DFT results

Calculations on a Zr atom (bonded to 4 N, and to Ru of the surface) of intact adsorbed Zr(NMe2)4 on clean Ru(0001) surface (coverage 0.99 per nm²) with r2SCAN+rVV10 yield a shortest bond length Zr-N of 2.11 Å, a longest bond length Zr-N of 2.17 Å, a bond length Zr-Ru (to the surface) of 2.86 Å and a height above the adsorbate-free surface's top heavy atom of 2.5 Å.